Pd₄Sc₅Ge₆ (space group C2/m), neutral point defect Neᵢ, 30-atom supercell / r²SCAN / N(E) within ~0.4 eV of E_F: 0.298 states/eV per atom
Cs2Cd2AsBi (space group P4mm), Al substituting for Cd, 1 in 8 / r²SCAN / cell parameter a: 4.930 Å / cell length c: 8.781 Å / ⟨d_NN⟩ (dopant site, 4-fold coordination): 2.768 Å / volumetric strain based on volume per atom: 0.290 %
Mn2Ga2Se5 (space group P-3m1), sheet, 2 layers / optB86b-vdW (remark: not the ground state) / N(E) within ~0.2 eV of E_F: 0.256 states/eV per atom / largest single-site spin moment (m_max): 4.160 μB
perovskite TiYO₃ (space group Pnma), point defect Si_O (4-fold site), 1 of 24 replaced / PBEsol+DMFT / highest long-lived on-site d-electron moment in the paramagnetic (PM) phase: 0.899 μB / highest instantaneous on-site magnetic moment of the d electrons: 1.368 μB
Hf4SSe4Te3 (space group P1), Zr substituting for Hf (next to 2 Se and 4 Te), 1 in 8 / rVV10 (remark: doubtful: it relaxed to a cell whose proportions differ from the given one's by over 8%) / N(E) within ~0.4 eV of E_F: 0.228 states/eV per atom
TeBiCl (space group Cmc21) / HSE06+D3 / cell volume per atom: 33.8 A^3/atom
CoZrSi₂ (space group Immm), point defect Hf_Zr (14-fold site), 1 of 8 replaced / r²SCAN / N(E) within ~0.4 eV of E_F: 0.342 states/eV per atom
PdBaSbO₆ (space group P312), (11-20) surface, 10.5 Å thick layer / PBEsol / work function: 6.69 eV